DFT results

Q: What does PBE+D3(BJ) give for Br substituting for Se (site 1 of 3) in In2Ga2Se3Te [P1] (under +1% of biaxial strain in the (100) plane (on the ordered crystal's own axes), 1 in 12)?
A: The energy of substitution is 0.6 eV.

Q: What does r²SCAN give for B substituting for Si in Ge3Si [R-3m] (1 in 8) (remark: doubtful: it includes the strain energy of another functional's geometry)?
A: The energy of substitution is 1.0 eV.

Task: estimate the rVV10 result for the Bi(Se) defect (site 2 of 2) in epsilon-InSe [P-6m2, No. 187] (1 of 16 replaced) (remark: doubtful: it includes the strain energy of another functional's geometry).
Answer: energy of substitution 1.8 eV

Task: estimate the MACE-MPA-0 (machine-learned potential) result for Cl substituting for Te (next to 3 Ti) in a sheet of TiPtSe2Te2 (1 in 8).
Answer: energy of substitution -1.3 eV

Q: What does LAK give for As substituting for Si (site 1 of 10) in GeSi5 [Cm] (1 in 30) (remark: doubtful: it includes the strain energy of another functional's geometry)?
A: The energy of substitution is 0.6 eV.

Q: What does PET-MAD-S 1.6 (machine-learned potential) give for the Bi(Nb) defect in MoNbN2 [P63/mmc, No. 194] (1 of 8 replaced)?
A: The energy of substitution is 5.7 eV.

Q: What does PET-OMat-S (machine-learned potential) give for Cl substituting for S (site 2 of 4) in a sheet of Sn3S4Se2 (1 in 12)?
A: The energy of substitution is -0.9 eV.

Task: estimate the GGA-PBEsol result for the Te(As) defect in ordered AlP0.5As0.5 [R3m, No. 160] (1 of 7 replaced) (remark: doubtful: it includes the strain energy of another functional's geometry).
Answer: energy of substitution 1.1 eV

Q: What does rev-vdW-DF2 give for the I(Te) defect (site 3 of 3) in tsumoite (BiTe) (1 of 18 replaced) (remark: doubtful: it includes the strain energy of another functional's geometry)?
A: The energy of substitution is 0.0 eV.

Task: estimate the PBE+D3(BJ) result for the Zn(Ga) defect (next to 1 Ga and 3 S) in GaInSSe [P3m1, No. 156] (1 of 8 replaced).
Answer: energy of substitution 0.6 eV

Q: What does GGA-PBEsol give for the N(Ge) defect in ordered Ge0.125Si0.875 [R3, No. 146] (1 of 4 replaced)?
A: The energy of substitution is 0.1 eV.

Q: What does r²SCAN give for the Te(As) defect in V3As2Se3 [P-62m, No. 189] (1 of 6 replaced) (remark: not the ground state; doubtful: it includes the strain energy of another functional's geometry)?
A: The energy of substitution is 0.0 eV.

Q: What does r²SCAN give for the Sn(Al) defect (site 2 of 4) in Al2InSb3 [P1, No. 1] (1 of 8 replaced) (remark: doubtful)?
A: The energy of substitution is 1.2 eV.

Task: estimate the GGA-PBEsol result for the Al(Ge) defect in ordered Ge0.75Si0.25O2 [R-3, No. 148] (1 of 6 replaced).
Answer: energy of substitution -2.2 eV

Q: What does PET-OMat-S (machine-learned potential) give for the Cu(Cd) defect in HgCd2F6 [P-3m1, No. 164] (1 of 8 replaced)?
A: The energy of substitution is 2.7 eV.

Q: What does PET-OMat-S (machine-learned potential) give for the As(Se) defect in SnPbSSe [P3m1, No. 156] (1 of 9 replaced) (remark: doubtful: it includes the strain energy of another functional's geometry)?
A: The energy of substitution is 1.2 eV.

Q: What does SevenNet-0 (machine-learned potential) give for the Al(Si) defect (site 2 of 5) in Si5CGe4 [R3m, No. 160] (1 of 15 replaced)?
A: The energy of substitution is 0.1 eV.

Task: estimate the GGA-PBE result for the Cl(S) defect in ordered PbTe0.5S0.5 [R-3m, No. 166] (1 of 7 replaced) (remark: doubtful: it includes the strain energy of another functional's geometry).
Answer: energy of substitution -0.2 eV

Q: What does PET-MAD-S 1.6 (machine-learned potential) give for Si substituting for Al in InAlSb2 [R3m] (under +0.75% of biaxial strain in the (0001) plane ({111} on the underlying cubic axes), 1 in 7)?
A: The energy of substitution is 1.2 eV.

Task: estimate the PET-MAD-S 1.6 (machine-learned potential) result for the Se(S) defect in 1T-TaS2 [P-3m1, No. 164] (1 of 18 replaced) (remark: doubtful: it includes the strain energy of another functional's geometry).
Answer: energy of substitution 0.5 eV

Task: estimate the r²SCAN result for the P(O) defect (site 2 of 3) in MoO3-II (1 of 24 replaced) (remark: doubtful: it includes the strain energy of another functional's geometry).
Answer: energy of substitution 4.7 eV

Q: What does PW91 give for the In(Cd) defect in CdNaP [P63mc, No. 186] (1 of 8 replaced) (remark: doubtful: it includes the strain energy of another functional's geometry)?
A: The energy of substitution is 0.3 eV.

Task: estimate the GGA-PBEsol result for Zr substituting for Ga in Ga2AlN3 [Immm] (1 in 10).
Answer: energy of substitution -1.7 eV

Task: estimate the MACE-MPA-0 (machine-learned potential) result for the Pb(Al) defect (next to 1 As and 3 P) in Al3P2As [Imm2, No. 44] (1 of 15 replaced).
Answer: energy of substitution 2.2 eV